Calculated properties

MoCrCa2O6 (No. 14) / r2SCAN+U / stiffness matrix element C46: -2.1 GPa
Co5Pt2 (C2/m) / r2SCAN meta-GGA / stiffness matrix element C11: 319 GPa / stiffness matrix element C12: 199 GPa / stiffness matrix element C13: 141 GPa / stiffness matrix element C22: 260 GPa / stiffness matrix element C23: 182 GPa / stiffness matrix element C33: 343 GPa
Ni2Zr3Hf (No. 42) / r2SCAN meta-GGA / stiffness matrix element C44: 15.1 GPa / stiffness matrix element C55: 34.1 GPa / stiffness matrix element C66: 18.4 GPa
C10H16CoO10 (No. 2) / r2SCAN+U+rVV10 / stiffness matrix element C45: 1.6 GPa / stiffness matrix element C46: 0.1 GPa / stiffness matrix element C56: 2.6 GPa